Simulation summary

Ru2Sn13 [P-1, No. 2] was studied in r²SCAN, where its formation energy equals 0.09 eV/atom.
AlW2MoO8 [P2/c] was studied in r2SCAN+U shifted to the HSE06 gap, where its theoretical onset above band gap equals 0.07 eV, its onset of direct absorption at 10 per μm equals 2.06 eV, its direct absorption at 589 nm equals 9.2 per μm and its efficiency of an ideal solar cell 0.5 μm thick by direct absorption equals 28.9 %.
Within r²SCAN, CaZr2Ir3 [P4/mmm, No. 123] is found to have an absorption of a small sphere in water (400 to 700 nm) of 17 μm²/μm³ and an absorption of a small sphere in water (700 to 1350 nm) of 5.6 μm²/μm³.
CsNaZrSe3 [Cmcm, No. 63] was studied in r2SCAN+rVV10, where its formation energy equals -1.55 eV/atom.
Within r2SCAN+SOC, RaBi2O4 [C2/m, No. 12] is found to have a valence spin splitting of 0.00 meV, a valence spin splitting coefficient α of 0.00 eV Å, a conduction spin splitting of 0.00 meV and a conduction spin splitting coefficient α of 0.00 eV Å.
ScTiCu4Al2 [I41/amd, No. 141] was studied in r²SCAN, where its unscreened plasma energy of free electrons equals 4.21 eV, its least unscreened plasma energy over polarisations equals 4.08 eV, its lowest plasmon equals 14.94 eV, its plasmonic quality −ε1/ε2 at 633 nm equals 0.04, its sunlight absorbed by an opaque piece equals 48 % and its daylight through a 10 nm film equals 35 %.
Within r²SCAN, LaCoZn2 [Cmcm, No. 63] is found to have a states at the Fermi level per eV per atom of its element (La 5d) of 0.54, a states at the Fermi level per eV per atom of its element (La 4f) of 0.11, a states at the Fermi level per eV per atom of its element (Co 3d) of 0.59 and a states at the Fermi level per eV per atom of its element (Zn 3d) of 0.009.
Y2Au3Zn9 [Cmcm] was studied in r²SCAN, where its states at Fermi level with spin-orbit coupling equals 0.41 per eV per atom.
Within r²SCAN, TiMoGaC [P-6m2, No. 187] is found to have a field gradient Vzz (Ti) of 1.80 ×10²¹ V/m², a field gradient's asymmetry (Ti) of 0.00, a quadrupole coupling size (Ti) of 10.7 MHz, a highest NQR line (Ti) of 2.30 MHz, a field gradient Vzz (Mo) of 1.04 ×10²¹ V/m² and a field gradient's asymmetry (Mo) of 0.00.
ErOsB2 [Pnma, No. 62] was studied in r²SCAN, where its mean interband ε2 from 800 to 2500 nm equals 24.
Within r²SCAN, NbNi8RhAl2 [P4/mmm, No. 123] is found to have a colour CIELAB (L*) of 84, a colour CIELAB (a*) of 1, a colour CIELAB (b*) of 5 and a colour CIELAB (C*) of 5.
BiCuF6 [R-3] was studied in r²SCAN, where its bulk modulus equals 18 GPa.
LaTiAs [P4/nmm] was studied in r²SCAN, where its mean Bader charge (La) equals 1.07 e, its mean Bader charge (Ti) equals 0.84 e and its mean Bader charge (As) equals -1.88 e.
Sc2Zn3Sn [Fmmm, No. 69] was studied in r²SCAN, where its field gradient Vzz (Sn) equals 5.10 ×10²¹ V/m² and its field gradient's asymmetry (Sn) equals 0.00.
Rb2Ca2BiP [P4mm, No. 99] was studied in r2SCAN+rVV10, where its electrons per atom (filled shells, Rb 4p) equals 6.0, its band centre from the valence band top (filled shells, Rb 4p) equals -11.81 eV, its electrons per atom (filled shells, Bi 6s) equals 1.8, its band centre from the valence band top (filled shells, Bi 6s) equals -9.16 eV, its electrons per atom (filled shells, Bi 6p) equals 4.9 and its band centre from the valence band top (filled shells, Bi 6p) equals -0.53 eV.
YSc4In15 [P4/mmm, No. 123] was studied in r²SCAN, where its volume equals 23.1 Å³/atom.